formula & system & method & remark & mean on-site electrostatic potential of the top layer with respect to that of the bottom layer [mV] \\
\hline
2L BN (parallel, Ab/Bc) & P = 8 GPa along the layer normal, ABC notation starting at the bottom, uppercase for anion sites & rev-vdW-DF2 with spin-orbit coupling & not checked against measurements & 320.4 \\
α-In$_2$Se$_3$ vdW bilayer stacked AcBbA BcCaB with fourfold coordination in the two inner cation planes & strain: +1% biaxial, stacking order: bottom → top, anions: uppercase & HSE06 on r2SCAN+rVV10 geometries & not checked against measurements; a layer's own planes slip at some shifts, so it may keep its form only by symmetry & 5.7 \\
anti-aligned ZrSe$_2$ bilayer in the AbC AcB registry & stacking listed bottom to top, anions in uppercase & HSE06 on r2SCAN+rVV10 geometries & not checked against measurements & 46.3 \\
anti-aligned HfS$_2$ bilayer in the AbC AcB registry & strain: +4% biaxial, stacking order: bottom → top, anions: uppercase & rev-vdW-DF2 with spin-orbit coupling & not checked against measurements & -1.3 \\
bilayer Ga$_2$S$_3$ in the α-In$_2$Se$_3$ structure with oppositely polarized layers (tetrahedral sides inward, AcBbA BcCaB stacking) & stacking listed bottom to top, anions in uppercase & HSE06 on r2SCAN+rVV10 geometries & not checked against measurements & -2.7 \\
anti-aligned PtSe$_2$ bilayer in the AbC AcB registry & strain: +4% biaxial, stacking order: bottom → top, anions: uppercase & HSE06 on r2SCAN+rVV10 geometries & not checked against measurements & 80.5 \\
an antiparallel bilayer of PtS2 in AbC AcB stacking & at +2% biaxial strain, sites lettered from the bottom, anions in capitals & HSE06 on r2SCAN+rVV10 geometries & not checked against measurements & 92.2 \\
anti-aligned SnS$_2$ bilayer in the AbC AcB registry & strain: -4% biaxial, stacking order: bottom → top, anions: uppercase & HSE06 on r2SCAN+rVV10 geometries & not checked against measurements & -1.5 \\